Formula  Symmetry  System  Method  Remark  Result
V2ReS6  Cm  uniaxial strain ∥ [010]: -0.75%  r2SCAN+rVV10  -  density of states within about 0.2 eV of the Fermi level 0.409 states/eV per atom; energy relative to the unstrained cell 0.637 meV/atom; uniaxial stress, positive in tension -1.558 GPa
Cr8Pt  I4/mmm  -  PBEsol  -  density of states within about 0.2 eV of the Fermi level 1.084 states/eV per atom; shear modulus (Hill average) 93.79 GPa; Young's modulus (Hill average) 252.5 GPa; elastic constant C11 388.2 GPa; elastic constant C12 219.8 GPa; elastic constant C13 207.1 GPa
TiMnSb  P4/nmm  -  LDA (VWN)  -  density of states within about 0.2 eV of the Fermi level 0.551 states/eV per atom
Ta3Pd2  I4/mmm  (100) plane strained biaxially by +3%  AM05  -  density of states within about 0.2 eV of the Fermi level 0.716 states/eV per atom; energy relative to the unstrained cell 12.02 meV/atom; mean in-plane stress, positive in tension 2.844 GPa
Sc3Fe2RuSi3  Amm2  -3.6% biaxial strain in the (001) plane  PBEsol  -  density of states within about 0.2 eV of the Fermi level 0.411 states/eV per atom; spin polarisation near the Fermi level 18.75 %; largest spin moment on one atom 0.241 μB; energy relative to the unstrained cell 34.79 meV/atom; mean in-plane stress, positive in tension -10.93 GPa
FeCo5  Cmmm  -  r²SCAN  -  density of states within about 0.2 eV of the Fermi level 0.601 states/eV per atom; spin polarisation near the Fermi level -58.53 %; shear modulus (Hill average) 81.66 GPa; Young's modulus (Hill average) 216.5 GPa; largest spin moment on one atom 2.962 μB; Poisson's ratio (Hill average) 0.326
VCuSn2  P4/mmm  -  LDA (VWN)  not the ground state; doubtful  density of states within about 0.2 eV of the Fermi level 0.887 states/eV per atom; mean Fermi velocity 3.790 10⁵ m/s
Rh2Pt7  Fmmm  fixed Co2Pt7 cell  HSE06  -  density of states within about 0.2 eV of the Fermi level 1.388 states/eV per atom
Fe5Ge  P-3m1  -  PBEsol  -  density of states within about 0.2 eV of the Fermi level 0.823 states/eV per atom; spin polarisation near the Fermi level -21.64 %; largest spin moment on one atom 2.367 μB
BaIr2In5  Immm  -  r²SCAN  -  density of states within about 0.2 eV of the Fermi level 0.480 states/eV per atom
Mg3NbAu4  P4/mmm  (001) plane strained biaxially by +2%  WC  doubtful: the k-mesh, or the interpolation on it, may be too coarse  density of states within about 0.2 eV of the Fermi level 0.421 states/eV per atom
inverse Heusler Fe2CoGe  -  (110) plane strained biaxially by +2%  WC  -  density of states within about 0.2 eV of the Fermi level 0.486 states/eV per atom; mean Fermi velocity 3.735 10⁵ m/s; spin polarisation near the Fermi level 27.51 %; largest spin moment on one atom 2.646 μB
Sc3Ir2Hg3  P-62m  -  r²SCAN  -  density of states within about 0.2 eV of the Fermi level 0.581 states/eV per atom; shear modulus (Hill average) 43.28 GPa; Young's modulus (Hill average) 115.0 GPa; elastic constant C11 173.3 GPa; elastic constant C12 100.4 GPa; elastic constant C13 71.68 GPa
Cd4SnS3Se2  I4/mmm  at 1 gigapascals  WC  -  density of states within about 0.2 eV of the Fermi level 0.127 states/eV per atom
MgSc2N  P63/mmc  (0001) plane strained biaxially by +3%  vdW-DF  -  density of states within about 0.2 eV of the Fermi level 1.049 states/eV per atom
AlB2-type TiB2  P6/mmm  +2.25% shear strain between [1-100] and [11-20]  rVV10  -  density of states within about 0.2 eV of the Fermi level 0.137 states/eV per atom; energy relative to the unstrained cell 3.922 meV/atom; shear stress 6.498 GPa
CdVO3  I4/mcm  -  PBEsol+SOC  -  density of states within about 0.2 eV of the Fermi level 0.436 states/eV per atom; largest spin moment on one atom 0.206 μB; largest orbital moment on one atom, in size 0.004 μB
Sc2Pd3Ag  P4mm  (001) plane strained biaxially by -2%  HLE17  -  density of states within about 0.2 eV of the Fermi level 0.592 states/eV per atom
ScCuPb  P63mc  -  HSE12  -  density of states within about 0.2 eV of the Fermi level 0.121 states/eV per atom
Mn3Co4Al  Cmmm  +1.5% biaxial strain in the (001) plane  r²SCAN  -  density of states within about 0.2 eV of the Fermi level 0.599 states/eV per atom; spin polarisation near the Fermi level 69.78 %; largest spin moment on one atom 2.995 μB
Hf3Ti3GeSi2  P-62m  -  LDA  -  density of states within about 0.2 eV of the Fermi level 0.559 states/eV per atom
LaAu2Li2  I4/mmm  (001) plane strained biaxially by +0.8%  HSE06  -  density of states within about 0.2 eV of the Fermi level 0.454 states/eV per atom
CdPbTe2  P4/mmm  -  optB88-vdW  -  density of states within about 0.2 eV of the Fermi level 0.288 states/eV per atom; mean Fermi velocity 4.305 10⁵ m/s; shear modulus (Hill average) 21.45 GPa; Young's modulus (Hill average) 55.53 GPa; elastic constant C11 73.66 GPa; elastic constant C12 46.71 GPa
Ti2ZrSe2Te4  P3m1  (0001) plane strained biaxially by +1.6%  rVV10  -  density of states within about 0.2 eV of the Fermi level 0.771 states/eV per atom; energy relative to the unstrained cell 4.303 meV/atom; mean in-plane stress, positive in tension 1.384 GPa
Sc3HfCd4  P4/mmm  -  optPBE-vdW  -  density of states within about 0.2 eV of the Fermi level 1.095 states/eV per atom
ScTi3P2  I4mm  -  LDA  -  density of states within about 0.2 eV of the Fermi level 0.812 states/eV per atom
MoPtGa  Cmmm  uniaxial strain ∥ [100]: +1%  HSE06  doubtful: it relaxed to a cell whose proportions differ from the given one's by over 8%  density of states within about 0.2 eV of the Fermi level 0.266 states/eV per atom; energy relative to the unstrained cell 0.216 meV/atom; uniaxial stress, positive in tension 0.395 GPa
In2NAs  P3m1  -  PBEsol  -  density of states within about 0.2 eV of the Fermi level 0.230 states/eV per atom
CuMg5  P4/mmm  -  optB88-vdW  doubtful  density of states within about 0.2 eV of the Fermi level 0.377 states/eV per atom
Ta4InGa  C2/m  -  PBEsol  doubtful: the average over energy may be far from the value at the Fermi level itself, and can even change the other way  density of states within about 0.2 eV of the Fermi level 0.809 states/eV per atom
molybdenum oxydibromide  C2/m  (100) plane strained biaxially by +2.4%  LDA  -  density of states within about 0.2 eV of the Fermi level 0.395 states/eV per atom; energy relative to the unstrained cell 20.80 meV/atom; mean in-plane stress, positive in tension 6.483 GPa
Pt2Si  I4/mmm  +2.4% biaxial strain in the (100) plane  r2SCAN+D3(BJ)-ATM+SOC  -  density of states within about 0.2 eV of the Fermi level 0.243 states/eV per atom; mean Fermi velocity 10.47 10⁵ m/s; energy relative to the unstrained cell 12.59 meV/atom; mean in-plane stress, positive in tension 4.929 GPa